Computed values

Al₂Cr, (001) slab, t ≈ 12 Å, outermost Al atoms replaced with In by HSEsol (remark: doubtful) -> work function 4.47 eV
rhombohedral AlTi₁₇S₁₈ in R3m by GFN1-xTB (tight binding) -> density of states within about 0.4 eV of the Fermi level 2.406 states/eV per atom
tetragonal Zn₂AuCaGe in I4mm, neutral Ca_Au defect, 25-site supercell, all Δμ = 0 relative to the elemental phases by PET-OMAD-S (machine-learned potential) -> formation energy 1.88 eV
orthorhombic CaBa₃TeSe₃ in Amm2 by HSE06 -> volume 35.5 Å³/atom